Relaxed structures from a DFT study of the reaction O-P(NMe2)2* + H2O → O-P(NMe2)(OH)* + HNMe2 (co-reactant's ligand exchange; following O-H* + P(NMe2)3 → O-P(NMe2)2* + HNMe2; the grafted P is bonded to one O of the surface) on α-cristobalite SiO2(101) with 4.9 single silanols per nm²

They can include metastable forms, forms that only their symmetry keeps from distorting, and reference structures, such as a clean host or a free molecule. Many lattices were held, and may come from another functional. Learned potentials proposed many of the starting structures, and made any amorphous part.

A slab (4 C, 29 H, 2 N, 65 O, 1 P and 32 Si atoms), relaxed in r2SCAN+rVV10 with the first 40 atoms held:
133
Lattice="12.8567 0 0 -2.0524 12.6918 0 0 0 25" pbc="T T F"
H 7.08 2.814 6
H 3.353 5.987 6
H -0.375 9.16 6
H 8.755 12.333 6
H 1.73 0.184 6.474
H 10.859 3.357 6.474
H 7.132 6.53 6.474
H 3.405 9.703 6.474
O 5.86 1.102 7.332
O 2.133 4.275 7.332
O 11.262 7.448 7.332
O 7.535 10.621 7.332
Si 6.589 2.542 7.355
Si 2.862 5.715 7.355
Si -0.866 8.888 7.355
Si 8.264 12.061 7.355
Si 2.254 0.295 7.843
O 9.267 0.518 7.774
Si 11.383 3.467 7.843
O 5.539 3.691 7.774
Si 7.656 6.64 7.843
O 1.812 6.864 7.774
Si 3.929 9.813 7.843
O 10.941 10.037 7.774
O 0 2.816 7.898
O 9.129 5.989 7.898
O 5.402 9.162 7.898
O 1.675 12.335 7.898
Si 5.232 0.017 8.345
O 2.383 1.84 8.29
Si 1.505 3.19 8.345
O 11.512 5.013 8.29
Si 10.634 6.363 8.345
O 7.785 8.186 8.29
Si 6.907 9.536 8.345
O 4.058 11.358 8.29
O 7.806 2.577 8.414
O 4.078 5.75 8.414
O 0.351 8.923 8.414
O 9.481 12.096 8.414
Si 10.774 11.239 8.842
Si 9.109 1.72 8.853
O 10.408 2.678 8.864
Si 5.377 4.892 8.859
O 6.681 5.846 8.866
Si 1.647 8.065 8.852
O 2.954 9.017 8.868
O -0.771 12.184 8.868
O 5.264 0.631 9.846
O 1.544 3.848 9.811
O 10.658 7.004 9.826
O 6.961 10.137 9.839
O 10.498 10.665 10.323
O 8.948 1.139 10.351
O 5.176 4.332 10.363
O 1.419 7.504 10.351
O 0.159 2.105 11.193
O 9.225 5.319 11.234
O 1.82 11.599 11.228
Si 4.642 0.336 11.308
Si 0.902 3.544 11.251
Si 10.009 6.735 11.276
O 5.501 8.494 11.301
Si 6.323 9.892 11.295
O -0.154 4.711 11.613
O 8.993 7.932 11.648
O 5.329 11.123 11.607
O 3.609 1.511 11.708
Si 11.069 10.834 11.822
Si 9.452 1.352 11.877
Si 5.666 4.501 11.901
Si 1.93 7.644 11.879
O -0.327 10.147 11.875
O 3.407 7.026 12.026
O 10.93 0.746 12.116
O 7.149 3.892 12.089
O -1.607 12.385 12.236
Si 12.488 1.085 12.347
O 9.55 2.917 12.257
O 5.76 6.055 12.342
O 2.032 9.197 12.347
Si 1.171 10.562 12.284
O 5.793 0.305 12.45
O 2.078 3.575 12.352
Si 8.688 4.279 12.362
O 11.185 6.726 12.388
Si 4.927 7.438 12.394
O 7.472 9.883 12.432
O 8.41 0.574 12.833
Si 3.362 2.692 12.796
Si -0.371 5.842 12.752
O 0.911 6.829 12.838
Si 8.819 9.059 12.805
O 10.073 10.079 12.839
Si 5.128 12.218 12.788
O 4.654 3.669 12.852
O 1.138 11.294 13.735
O -0.117 1.785 13.8
O 8.839 4.951 13.837
O 5.067 8.053 13.892
H 5.164 9.007 14.003
H 0.809 1.798 14.099
O 2.924 2.101 14.237
O -0.699 5.128 14.179
H 9.741 5.075 14.162
O 5.055 11.474 14.226
H -0.426 4.206 14.271
O 8.73 8.402 14.281
H 8.202 7.603 14.375
H 3.299 1.29 14.642
H 4.152 11.262 14.57
P 2.033 11.168 15.097
H 1.035 8.145 15.252
H -0.834 9.806 15.473
O 1.621 12.612 15.672
H 2.66 8.638 15.768
C 1.596 8.706 16.012
N 1.185 10.106 16.07
C -0.25 10.287 16.269
H -0.488 11.351 16.285
H 4.279 0.21 16.494
H 6.951 0.393 16.73
H 1.427 8.231 16.983
H -0.545 9.843 17.225
H 4.258 11.551 17.322
C 4.378 12.61 17.563
N 5.102 0.517 17.727
H 5.193 1.519 17.862
H 7.039 0.002 18.471
H 2.093 11.574 18.6
C 2.298 12.62 18.839
H 3.397 0.447 18.948
H 2.847 12.666 19.788

A slab (4 C, 29 H, 2 N, 65 O, 1 P and 32 Si atoms), relaxed in r2SCAN+rVV10 with the first 40 atoms held:
133
Lattice="12.8567 0 0 -2.0524 12.6918 0 0 0 25" pbc="T T F"
H 7.08 2.814 6
H 3.353 5.987 6
H -0.375 9.16 6
H 8.755 12.333 6
H 1.73 0.184 6.474
H 10.859 3.357 6.474
H 7.132 6.53 6.474
H 3.405 9.703 6.474
O 5.86 1.102 7.332
O 2.133 4.275 7.332
O 11.262 7.448 7.332
O 7.535 10.621 7.332
Si 6.589 2.542 7.355
Si 2.862 5.715 7.355
Si -0.866 8.888 7.355
Si 8.264 12.061 7.355
Si 2.254 0.295 7.843
O 9.267 0.518 7.774
Si 11.383 3.467 7.843
O 5.539 3.691 7.774
Si 7.656 6.64 7.843
O 1.812 6.864 7.774
Si 3.929 9.813 7.843
O 10.941 10.037 7.774
O 0 2.816 7.898
O 9.129 5.989 7.898
O 5.402 9.162 7.898
O 1.675 12.335 7.898
Si 5.232 0.017 8.345
O 2.383 1.84 8.29
Si 1.505 3.19 8.345
O 11.512 5.013 8.29
Si 10.634 6.363 8.345
O 7.785 8.186 8.29
Si 6.907 9.536 8.345
O 4.058 11.358 8.29
O 7.806 2.577 8.414
O 4.078 5.75 8.414
O 0.351 8.923 8.414
O 9.481 12.096 8.414
Si 9.111 1.723 8.85
Si 1.644 8.063 8.85
Si 10.775 11.239 8.842
O 10.41 2.68 8.863
Si 5.377 4.89 8.86
O 6.68 5.847 8.864
O 2.954 9.014 8.87
O -0.77 12.184 8.87
O 5.274 0.635 9.843
O 1.558 3.852 9.809
O 10.688 7.018 9.816
O 6.916 10.116 9.856
O 1.376 7.488 10.334
O 10.501 10.672 10.328
O 8.971 1.151 10.354
O 5.195 4.308 10.359
O 0.239 2.067 11.188
O 9.257 5.311 11.184
Si 4.682 0.332 11.314
Si 0.946 3.523 11.256
Si 10.05 6.719 11.259
O 1.911 11.568 11.254
O 5.572 8.481 11.447
Si 6.35 9.891 11.353
O -0.138 4.659 11.635
O 9.029 7.906 11.646
O 3.613 1.474 11.714
O 5.369 11.12 11.715
Si 1.956 7.592 11.839
O -0.269 10.144 11.806
Si -1.736 10.815 11.809
Si 9.507 1.376 11.867
Si 5.7 4.479 11.893
O 3.43 6.959 11.866
O 10.98 0.756 12.098
O 7.196 3.886 12.071
Si 12.54 1.07 12.346
O 9.615 2.941 12.254
Si 8.73 4.289 12.333
O 5.786 6.027 12.333
O 2.068 9.14 12.319
Si 1.227 10.511 12.264
O -1.572 12.356 12.265
O 5.846 0.357 12.438
O 2.128 3.569 12.35
O 11.223 6.705 12.373
Si 4.892 7.379 12.437
O 7.578 9.941 12.416
O 8.472 0.615 12.836
Si 3.401 2.668 12.798
O 4.709 3.618 12.843
Si -0.34 5.812 12.751
O 0.958 6.776 12.826
Si 8.876 9.049 12.776
O 10.168 10.019 12.844
Si 5.174 12.285 12.827
O 1.143 11.21 13.733
O -0.067 1.776 13.797
O 8.916 5.018 13.785
O 4.7 7.892 13.935
H 0.866 1.826 14.073
O 2.955 2.08 14.239
H 9.812 4.979 14.151
O -0.701 5.127 14.186
O 8.673 8.366 14.245
H -0.386 4.225 14.321
H 8.62 7.401 14.262
O 5.089 11.687 14.331
H 5.339 8.435 14.477
H 3.314 1.252 14.65
H 4.177 11.466 14.657
H 0.323 8.199 15.074
H -0.436 9.8 15.097
H 6.075 10.28 15.053
P 2.062 11.156 15.075
H -0.662 12.187 15.127
H 7.168 9.171 15.163
O 6.255 9.39 15.409
C 0.241 9.138 15.637
H 2.649 7.935 15.772
N 1.558 9.743 15.787
N 1.304 12.524 15.803
C -0.142 12.475 16.042
H 1.565 0.779 16.336
C 2.561 8.853 16.363
H 3.538 9.34 16.37
H -0.198 8.914 16.616
H 5.156 0.308 16.786
H -0.399 11.77 16.844
C 4.082 0.306 16.986
H 3.769 1.33 17.207
H 2.295 8.592 17.394
H 1.837 12.373 17.87

A slab (4 C, 29 H, 2 N, 65 O, 1 P and 32 Si atoms), relaxed in r2SCAN+rVV10 with the first 40 atoms held:
133
Lattice="12.8567 0 0 -2.0524 12.6918 0 0 0 25" pbc="T T F"
H 7.08 2.814 6
H 3.353 5.987 6
H -0.375 9.16 6
H 8.755 12.333 6
H 1.73 0.184 6.474
H 10.859 3.357 6.474
H 7.132 6.53 6.474
H 3.405 9.703 6.474
O 5.86 1.102 7.332
O 2.133 4.275 7.332
O 11.262 7.448 7.332
O 7.535 10.621 7.332
Si 6.589 2.542 7.355
Si 2.862 5.715 7.355
Si -0.866 8.888 7.355
Si 8.264 12.061 7.355
Si 2.254 0.295 7.843
O 9.267 0.518 7.774
Si 11.383 3.467 7.843
O 5.539 3.691 7.774
Si 7.656 6.64 7.843
O 1.812 6.864 7.774
Si 3.929 9.813 7.843
O 10.941 10.037 7.774
O 0 2.816 7.898
O 9.129 5.989 7.898
O 5.402 9.162 7.898
O 1.675 12.335 7.898
Si 5.232 0.017 8.345
O 2.383 1.84 8.29
Si 1.505 3.19 8.345
O 11.512 5.013 8.29
Si 10.634 6.363 8.345
O 7.785 8.186 8.29
Si 6.907 9.536 8.345
O 4.058 11.358 8.29
O 7.806 2.577 8.414
O 4.078 5.75 8.414
O 0.351 8.923 8.414
O 9.481 12.096 8.414
Si 10.774 11.238 8.848
Si 9.11 1.721 8.851
O 10.409 2.68 8.864
Si 5.379 4.892 8.852
O 6.68 5.849 8.865
Si 1.651 8.064 8.851
O 2.952 9.022 8.867
O -0.772 12.185 8.869
O 5.241 0.641 9.834
O 1.543 3.829 9.824
O 10.684 7.015 9.817
O 6.896 10.174 9.833
O 5.204 4.302 10.346
O 1.463 7.467 10.341
O 10.504 10.663 10.332
O 8.957 1.147 10.352
O 0.166 2.104 11.241
O 9.224 5.332 11.191
Si 4.609 0.408 11.301
Si 0.904 3.546 11.273
Si 10.013 6.745 11.251
O 5.493 8.525 11.304
Si 6.285 9.938 11.309
O 1.763 11.685 11.295
O -0.151 4.725 11.616
O 8.99 7.938 11.596
O 3.604 1.622 11.652
O 5.288 11.14 11.718
Si 11.064 10.811 11.84
Si 9.463 1.375 11.876
Si 5.705 4.52 11.871
Si 1.956 7.661 11.871
O -0.325 10.145 11.908
O 10.928 0.749 12.132
O 7.179 3.9 12.114
O 3.426 7.044 12.106
O 9.591 2.945 12.24
O 5.828 6.087 12.231
O 2.066 9.229 12.249
Si 8.723 4.3 12.341
Si 1.176 10.573 12.312
O -1.627 12.36 12.27
O 5.793 0.423 12.398
Si 12.488 1.073 12.381
O 2.061 3.599 12.4
O 11.171 6.738 12.382
Si 4.963 7.444 12.395
O 7.487 9.942 12.391
Si -0.367 5.871 12.738
O 8.399 0.641 12.836
Si 3.388 2.756 12.798
O 4.677 3.743 12.847
O 0.907 6.866 12.819
Si 8.779 9.049 12.758
O 10.072 10.023 12.848
Si 5.09 12.317 12.819
O -0.119 1.745 13.846
O 8.931 5.008 13.8
O 1.185 11.198 13.807
O 5.101 8.043 13.896
H 0.793 1.71 14.177
O 3.069 2.117 14.245
H 9.834 4.965 14.151
O -0.711 5.183 14.177
H 8.685 7.378 14.24
H 5.991 8.249 14.211
O 8.454 8.313 14.171
O 4.946 11.807 14.348
H -0.325 4.317 14.353
H 4.176 11.244 14.602
H 3.847 1.763 14.741
H 6.022 2.269 14.95
H -0.275 8.054 14.979
H -0.627 9.784 15.067
H -0.481 12.221 15.131
H 5.957 0.755 15.161
H 2.052 7.29 15.222
P 2.016 10.763 15.159
O 5.492 1.581 15.37
C -0.059 8.976 15.531
N 1.366 9.259 15.484
H 3.274 8.45 15.766
C 2.229 8.156 15.87
N 1.338 11.954 16.139
C -0.071 12.315 16.137
H 1.879 0.668 16.453
H -0.413 8.846 16.563
H -0.663 11.693 16.825
H 2.045 7.849 16.909
H 3.028 11.846 17.374
C 1.967 12.101 17.441
H 3.943 0.451 17.77
H 1.504 11.458 18.206

A slab (4 C, 29 H, 2 N, 65 O, 1 P and 32 Si atoms), relaxed in r2SCAN+rVV10 with the first 40 atoms held:
133
Lattice="12.8567 0 0 -2.0524 12.6918 0 0 0 25" pbc="T T F"
H 7.08 2.814 6
H 3.353 5.987 6
H -0.375 9.16 6
H 8.755 12.333 6
H 1.73 0.184 6.474
H 10.859 3.357 6.474
H 7.132 6.53 6.474
H 3.405 9.703 6.474
O 5.86 1.102 7.332
O 2.133 4.275 7.332
O 11.262 7.448 7.332
O 7.535 10.621 7.332
Si 6.589 2.542 7.355
Si 2.862 5.715 7.355
Si -0.866 8.888 7.355
Si 8.264 12.061 7.355
Si 2.254 0.295 7.843
O 9.267 0.518 7.774
Si 11.383 3.467 7.843
O 5.539 3.691 7.774
Si 7.656 6.64 7.843
O 1.812 6.864 7.774
Si 3.929 9.813 7.843
O 10.941 10.037 7.774
O 0 2.816 7.898
O 9.129 5.989 7.898
O 5.402 9.162 7.898
O 1.675 12.335 7.898
Si 5.232 0.017 8.345
O 2.383 1.84 8.29
Si 1.505 3.19 8.345
O 11.512 5.013 8.29
Si 10.634 6.363 8.345
O 7.785 8.186 8.29
Si 6.907 9.536 8.345
O 4.058 11.358 8.29
O 7.806 2.577 8.414
O 4.078 5.75 8.414
O 0.351 8.923 8.414
O 9.481 12.096 8.414
Si 5.382 4.895 8.848
Si 10.773 11.234 8.845
Si 9.107 1.72 8.852
O 10.409 2.676 8.865
O 6.682 5.852 8.864
Si 1.651 8.068 8.855
O 2.955 9.021 8.866
O -0.775 12.185 8.87
O 5.223 0.632 9.84
O 1.535 3.794 9.844
O 10.688 7.014 9.817
O 6.931 10.186 9.822
O 5.216 4.327 10.349
O 10.502 10.612 10.307
O 8.924 1.151 10.355
O 1.462 7.515 10.364
O 9.29 5.272 11.184
Si 10.023 6.714 11.246
O 5.467 8.508 11.199
Si 4.604 0.414 11.316
O 0.125 2.126 11.316
Si 0.913 3.541 11.311
Si 6.272 9.91 11.262
O 1.759 11.691 11.34
O -0.115 4.752 11.636
O 8.945 7.865 11.584
O 5.263 11.109 11.643
O 3.618 1.633 11.689
Si 11.046 10.764 11.821
Si 9.446 1.336 11.879
Si 5.719 4.555 11.871
Si 1.945 7.706 11.899
O -0.334 10.117 11.906
O 10.907 0.697 12.087
O 7.192 3.937 12.112
O 3.419 7.088 12.117
O 5.833 6.124 12.247
O -1.647 12.322 12.199
O 9.565 2.895 12.291
Si 8.745 4.281 12.35
O 2.049 9.264 12.336
O 5.815 0.431 12.39
Si 12.462 1.023 12.392
O 2.07 3.585 12.438
O 11.175 6.75 12.383
Si 4.962 7.479 12.352
O 7.434 9.882 12.386
Si 1.137 10.602 12.364
Si 8.741 8.995 12.726
O 8.394 0.571 12.84
Si 3.42 2.777 12.837
O 4.686 3.793 12.836
Si -0.357 5.894 12.755
O 0.909 6.897 12.845
O 10.023 9.973 12.794
Si 5.077 12.261 12.762
O 8.965 5.015 13.796
O 5.155 8.189 13.81
O -0.143 1.572 13.897
O 1.161 11.233 13.855
H 9.871 4.973 14.141
O -0.727 5.215 14.191
H 8.667 7.332 14.217
H 6.059 8.196 14.156
O 8.424 8.266 14.151
O 4.862 11.621 14.247
O 3.227 2.175 14.311
H 4.729 10.667 14.299
H 0.589 1.111 14.356
H -0.233 4.429 14.453
H 0.543 9.005 14.75
H 4.032 1.823 14.761
H -1.136 8.451 14.786
P 0.088 11.871 14.935
N -0.891 10.502 15.117
H 5.766 0.389 15.172
H 6.272 1.834 15.159
C -0.416 9.136 15.252
O 5.535 1.288 15.455
H 9.956 10.021 15.46
H 10.347 11.746 15.596
H 2.326 10.336 15.816
C 10.707 10.735 15.809
N 1.181 12.047 16.199
H -0.297 8.841 16.305
C 2.107 11.02 16.637
H 2.265 1.113 16.774
H 10.804 10.624 16.9
H 3.049 11.48 16.962
C 2.947 0.371 17.196
H 3.873 0.883 17.48
H 1.71 10.439 17.483
H 0.438 12.639 18.101

A slab (4 C, 29 H, 2 N, 65 O, 1 P and 32 Si atoms), relaxed in r2SCAN+rVV10 with the first 40 atoms held:
133
Lattice="12.8567 0 0 -2.0524 12.6918 0 0 0 25" pbc="T T F"
H 7.08 2.814 6
H 3.353 5.987 6
H -0.375 9.16 6
H 8.755 12.333 6
H 1.73 0.184 6.474
H 10.859 3.357 6.474
H 7.132 6.53 6.474
H 3.405 9.703 6.474
O 5.86 1.102 7.332
O 2.133 4.275 7.332
O 11.262 7.448 7.332
O 7.535 10.621 7.332
Si 6.589 2.542 7.355
Si 2.862 5.715 7.355
Si -0.866 8.888 7.355
Si 8.264 12.061 7.355
Si 2.254 0.294 7.843
O 9.266 0.518 7.774
Si 11.383 3.467 7.843
O 5.539 3.691 7.774
Si 7.656 6.64 7.843
O 1.812 6.864 7.774
Si 3.929 9.813 7.843
O 10.942 10.037 7.774
O 0 2.816 7.898
O 9.129 5.989 7.898
O 5.402 9.162 7.898
O 1.675 12.335 7.898
Si 5.232 0.017 8.345
O 2.383 1.84 8.29
Si 1.505 3.19 8.345
O 11.512 5.013 8.29
Si 10.634 6.363 8.345
O 7.785 8.186 8.29
Si 6.907 9.536 8.345
O 4.058 11.358 8.29
O 7.806 2.577 8.414
O 4.078 5.75 8.414
O 0.351 8.923 8.414
O 9.48 12.096 8.414
Si 1.644 8.063 8.85
Si 10.774 11.239 8.842
Si 9.111 1.723 8.85
O 10.411 2.68 8.864
Si 5.377 4.89 8.861
O 6.68 5.847 8.866
O 2.954 9.014 8.871
O -0.77 12.184 8.871
O 5.274 0.632 9.844
O 1.558 3.853 9.809
O 10.687 7.019 9.817
O 6.917 10.117 9.855
O 1.377 7.487 10.334
O 10.497 10.672 10.327
O 8.972 1.153 10.355
O 5.196 4.31 10.36
O 0.241 2.069 11.192
O 9.258 5.312 11.187
Si 4.682 0.335 11.315
Si 0.947 3.526 11.258
Si 10.05 6.72 11.26
O 1.908 11.574 11.266
O 5.572 8.484 11.449
Si 6.35 9.893 11.353
O -0.136 4.661 11.64
O 9.028 7.906 11.648
O 3.617 1.482 11.712
O 5.37 11.123 11.715
Si 1.958 7.593 11.839
O -0.271 10.139 11.8
Si -1.736 10.814 11.807
Si 9.51 1.376 11.868
Si 5.702 4.48 11.895
O 3.432 6.959 11.869
O 10.984 0.756 12.098
O 7.197 3.885 12.074
Si 12.544 1.069 12.347
O 9.617 2.941 12.255
Si 8.731 4.289 12.335
O 5.789 6.029 12.333
O 2.07 9.141 12.317
Si 1.222 10.508 12.266
O -1.569 12.354 12.262
O 5.849 0.362 12.438
O 2.13 3.573 12.352
O 11.223 6.708 12.374
Si 4.893 7.38 12.438
O 7.578 9.944 12.416
O 8.476 0.616 12.838
Si 3.403 2.672 12.799
O 4.711 3.623 12.849
Si -0.339 5.817 12.754
O 0.959 6.781 12.828
Si 8.876 9.051 12.777
O 10.168 10.02 12.844
Si 5.176 12.288 12.826
O 1.123 11.191 13.741
O -0.063 1.767 13.801
O 8.917 5.015 13.788
O 4.704 7.891 13.938
H 0.87 1.82 14.074
O 2.959 2.078 14.237
H 9.814 4.98 14.151
O -0.699 5.137 14.191
O 8.672 8.37 14.246
H -0.373 4.239 14.334
H 8.624 7.404 14.265
O 5.087 11.691 14.33
H 5.341 8.437 14.476
H 3.317 1.245 14.643
H 4.174 11.462 14.647
H 6.074 10.285 15.051
P 2.061 11.15 15.07
H 0.289 8.206 15.167
H 7.168 9.175 15.162
H -0.444 9.818 15.16
H -0.66 12.192 15.166
O 6.255 9.395 15.408
C 0.233 9.161 15.705
H 2.628 7.928 15.808
N 1.562 9.75 15.81
N 1.322 12.53 15.793
C -0.119 12.493 16.064
H 1.599 0.803 16.348
C 2.567 8.86 16.381
H 3.55 9.333 16.355
H 5.199 0.297 16.734
H -0.188 8.971 16.699
C 4.128 0.332 16.949
H -0.36 11.803 16.884
H 3.849 1.372 17.139
H 2.321 8.625 17.423
H 1.879 12.435 17.855

A slab (4 C, 27 H, 2 N, 64 O, 1 P and 32 Si atoms), relaxed in r2SCAN+rVV10 with the first 40 atoms held:
130
Lattice="12.8567 0 0 -2.0524 12.6918 0 0 0 25" pbc="T T F"
H 7.08 2.814 6
H 3.353 5.987 6
H -0.375 9.16 6
H 8.755 12.333 6
H 1.73 0.184 6.474
H 10.859 3.357 6.474
H 7.132 6.53 6.474
H 3.405 9.703 6.474
O 5.86 1.102 7.332
O 2.133 4.275 7.332
O 11.262 7.448 7.332
O 7.535 10.621 7.332
Si 6.589 2.542 7.355
Si 2.862 5.715 7.355
Si -0.866 8.888 7.355
Si 8.264 12.061 7.355
Si 2.254 0.295 7.843
O 9.267 0.518 7.774
Si 11.383 3.467 7.843
O 5.539 3.691 7.774
Si 7.656 6.64 7.843
O 1.812 6.864 7.774
Si 3.929 9.813 7.843
O 10.941 10.037 7.774
O 0 2.816 7.898
O 9.129 5.989 7.898
O 5.402 9.162 7.898
O 1.675 12.335 7.898
Si 5.232 0.017 8.345
O 2.383 1.84 8.29
Si 1.505 3.19 8.345
O 11.512 5.013 8.29
Si 10.634 6.363 8.345
O 7.785 8.186 8.29
Si 6.907 9.536 8.345
O 4.058 11.358 8.29
O 7.806 2.577 8.414
O 4.078 5.75 8.414
O 0.351 8.923 8.414
O 9.481 12.096 8.414
Si 10.773 11.24 8.841
Si 9.109 1.72 8.853
O 10.409 2.678 8.864
Si 5.377 4.892 8.859
O 6.682 5.845 8.866
Si 1.648 8.066 8.852
O 2.955 9.018 8.869
O -0.77 12.184 8.869
O 5.264 0.632 9.846
O 1.547 3.844 9.814
O 10.657 7.001 9.827
O 6.97 10.141 9.835
O 10.491 10.67 10.323
O 8.949 1.138 10.352
O 5.173 4.332 10.363
O 1.422 7.509 10.354
O 0.169 2.093 11.195
O 9.246 5.306 11.244
O 1.825 11.593 11.222
Si 4.645 0.333 11.307
Si 0.909 3.535 11.256
Si 10.019 6.728 11.282
O 5.519 8.482 11.283
Si 6.332 9.887 11.289
O -0.147 4.699 11.623
O 5.329 11.11 11.6
O 3.608 1.502 11.712
O 8.998 7.919 11.659
Si 11.067 10.829 11.819
Si 9.449 1.34 11.882
Si 5.671 4.497 11.899
Si 1.939 7.644 11.88
O -0.327 10.144 11.86
O 3.42 7.037 12.024
O 10.931 0.738 12.117
O 7.154 3.889 12.076
Si 12.487 1.08 12.348
O 9.546 2.903 12.272
O 5.763 6.049 12.345
Si 1.168 10.559 12.273
O -1.607 12.376 12.253
O 5.796 0.3 12.447
O 2.083 3.562 12.36
Si 8.691 4.27 12.369
O 11.204 6.729 12.384
Si 4.944 7.44 12.388
O 2.031 9.197 12.358
O 7.481 9.881 12.425
O 8.411 0.547 12.829
Si 3.372 2.684 12.803
Si -0.359 5.837 12.754
O 0.928 6.819 12.839
Si 8.821 9.053 12.81
O 10.083 10.066 12.842
Si 5.123 12.198 12.785
O 4.662 3.66 12.85
O 1.115 11.309 13.719
O -0.116 1.783 13.801
O 8.826 4.944 13.842
O 5.101 8.067 13.877
H 5.14 9.026 13.992
H 0.817 1.839 14.072
O 2.938 2.093 14.245
O -0.69 5.137 14.187
H 9.722 5.067 14.183
O 5.021 11.422 14.202
H -0.426 4.214 14.288
O 8.732 8.411 14.29
H 8.147 7.656 14.41
H 4.129 11.386 14.624
H 3.292 1.27 14.666
H 0.08 8.331 14.92
H -0.596 9.958 15.076
P 1.971 11.178 15.099
H -0.737 12.267 15.114
H 2.396 7.903 15.497
C 0.051 9.225 15.556
N 1.399 9.752 15.741
N 1.22 12.529 15.851
C -0.233 12.523 16.048
C 2.363 8.754 16.188
H 3.362 9.193 16.24
H 1.498 0.832 16.348
H -0.392 8.947 16.519
H -0.535 11.814 16.831
H 5.055 0.251 16.89
C 3.976 0.26 17.066
H 2.097 8.384 17.185
H 3.673 1.28 17.316
H 1.701 12.301 17.923

A slab (2 C, 22 H, 1 N, 65 O, 1 P and 32 Si atoms), relaxed in r2SCAN+rVV10 with the first 40 atoms held:
123
Lattice="12.8567 0 0 -2.0524 12.6918 0 0 0 25" pbc="T T F"
H 7.08 2.814 6
H 3.353 5.987 6
H -0.375 9.16 6
H 8.755 12.333 6
H 1.73 0.184 6.474
H 10.859 3.357 6.474
H 7.132 6.53 6.474
H 3.405 9.703 6.474
O 5.86 1.102 7.332
O 2.133 4.275 7.332
O 11.262 7.448 7.332
O 7.535 10.621 7.332
Si 6.589 2.542 7.355
Si 2.862 5.715 7.355
Si -0.866 8.888 7.355
Si 8.264 12.061 7.355
Si 2.254 0.295 7.843
O 9.267 0.518 7.774
Si 11.383 3.467 7.843
O 5.539 3.691 7.774
Si 7.656 6.64 7.843
O 1.812 6.864 7.774
Si 3.929 9.813 7.843
O 10.941 10.037 7.774
O 0 2.816 7.898
O 9.129 5.989 7.898
O 5.402 9.162 7.898
O 1.675 12.335 7.898
Si 5.232 0.017 8.345
O 2.383 1.84 8.29
Si 1.505 3.19 8.345
O 11.512 5.013 8.29
Si 10.634 6.363 8.345
O 7.785 8.186 8.29
Si 6.907 9.536 8.345
O 4.058 11.358 8.29
O 7.806 2.577 8.414
O 4.078 5.75 8.414
O 0.351 8.923 8.414
O 9.481 12.096 8.414
Si 1.65 8.06 8.848
Si 9.11 1.721 8.854
O 10.409 2.678 8.865
Si 5.378 4.894 8.857
O 6.682 5.848 8.864
O 2.95 9.022 8.867
Si 10.778 11.238 8.852
O -0.772 12.19 8.867
O 1.515 3.87 9.799
O 10.667 7.018 9.817
O 6.943 10.185 9.819
O 5.213 0.617 9.854
O 1.456 7.426 10.321
O 10.556 10.673 10.349
O 8.947 1.155 10.359
O 5.194 4.341 10.367
O 0.163 2.158 11.239
Si 0.87 3.618 11.247
O 9.204 5.355 11.215
O 5.446 8.537 11.204
Si 4.592 0.441 11.337
Si 9.988 6.772 11.252
Si 6.258 9.938 11.252
O 1.698 11.752 11.409
O -0.201 4.781 11.589
O 8.965 7.977 11.578
O 5.256 11.16 11.58
O 3.622 1.683 11.692
Si 1.933 7.664 11.849
Si 9.435 1.384 11.891
Si 5.676 4.572 11.901
Si 11.05 10.858 11.88
O 7.145 3.951 12.141
O 3.411 7.071 12.111
O 2.05 9.242 12.141
O -0.349 10.198 12.076
O 10.915 0.799 12.151
O 9.524 2.951 12.267
O 2.06 3.734 12.327
O 5.814 6.144 12.265
O -1.653 12.418 12.281
O 5.79 0.432 12.433
Si 12.474 1.139 12.386
Si 8.692 4.329 12.37
O 11.142 6.794 12.386
Si 4.943 7.5 12.353
O 7.405 9.94 12.393
Si 1.187 10.577 12.398
Si -0.402 5.914 12.734
Si 8.73 9.079 12.744
Si 5.076 12.271 12.745
O 8.387 0.588 12.831
Si 3.336 2.849 12.791
O 0.882 6.897 12.814
O 9.992 10.09 12.84
O 4.629 3.821 12.877
O -0.122 1.837 13.836
O 8.928 5.042 13.82
O 5.144 8.235 13.8
O 1.414 10.958 13.943
H 0.816 1.943 14.081
O 2.853 2.252 14.212
H 9.831 4.988 14.165
O -0.758 5.207 14.158
H 6.028 8.156 14.185
O 8.4 8.335 14.154
H 4.992 10.543 14.16
O 4.88 11.506 14.178
H -0.357 4.351 14.347
H 8.712 7.427 14.258
H 3.172 1.371 14.552
P 1.397 12.016 15.201
H -1.625 11.102 15.387
H 3.536 11.669 15.351
H 0.91 0.096 15.681
O 2.753 11.578 15.935
H 0.021 9.277 16.024
C -1.091 11.771 16.079
N 0.298 11.37 16.263
C 0.447 9.998 16.737
H 1.501 9.768 16.887
H -1.611 11.754 17.041
H -0.075 9.889 17.691
